Simulation summary

crystal, space group, method, remark, result
In₃Ag₂Sr₂, #12, DFT-r2SCAN, -, distance between the nearest silver and indium atoms 2.84 Å; distance between the nearest strontium and silver atoms 3.26 Å
Co₂SeO₃Cl₂, #11, r2SCAN+U+rVV10, -, effective hole mass for density of states calculations 19 mₑ; effective density of states in the valence band at 300 K 2e+21 per cm³; valence-band separation Ev1 − Ev2 within the VBM spin channel 0.00 eV
ScNiPdZn, F-43m, DFT-r2SCAN, -, computed bandgap energy 0.00 eV
TlCuPdF5, Imma, DFT-r2SCAN, -, density of states at the Fermi energy including spin-orbit interaction 0.14 per eV per atom
Ni3Cu2Al3, P-1, DFT-r2SCAN, -, N_3d(EF) of Ni in states/(eV·Ni atom) 0.53; N_3d(EF) of Cu in states/(eV·Cu atom) 0.11; N_3p(EF) of Al in states/(eV·Al atom) 0.31
CrKBrCl₂, #123, r2SCAN+U+rVV10, -, total magnetic moment per atom 0.80 Bohr magnetons per atom
Mg14ZnBi, P-6m2, DFT-r2SCAN, -, unscreened Drude plasma frequency ħω_p 4.86 eV; minimum unscreened plasma energy over polarizations 4.61 eV; lowest plasmon frequency 11.27 eV; plasmonic quality factor −ε1/ε2 at 633 nm 1.9; solar-weighted absorptance of an optically thick sample 15 %; visible light transmittance of a 10 nm film 18 %
BaPuTiO6, P-31c, r2SCAN+U, -, magnitude of the spin contribution to the plutonium magnetic moment in the presence of SOC 1.95 μB; total spin magnetic moment with spin-orbit coupling 1.91 μB per formula unit
FeZrSc₂, #63, DFT-r2SCAN, "metallic, and in good metals electrons carry most of the heat", bulk/shear modulus ratio 2.18; vl 5.01 km s⁻¹; speed of sound (transverse waves) 2.67 km s⁻¹; mean sound speed 2.99 km s⁻¹; Debye temp. 325 K; glass limit of κ_lat 0.77 W m⁻¹ K⁻¹
SnPtPd, #11, DFT-r2SCAN, -, elastic stiffness C11 202 GPa; elastic stiffness C12 141 GPa; elastic stiffness C13 112 GPa; elastic stiffness C22 184 GPa; elastic stiffness C23 117 GPa; elastic stiffness C33 202 GPa
Ca3SnI8, R-3m, r2SCAN+rVV10, -, energy above the convex hull 1 meV atom⁻¹; atomisation energy per atom 3.33 eV/atom; mass density 4.30 g/cm³; formation energy with SOC -1.497 eV/atom
Pu₃ScNa₄S₈, #166, r2SCAN shifted to the HSE06 gap, -, refractive index perpendicular to the c axis at 589 nm 3.01; nc(589 nm) 2.29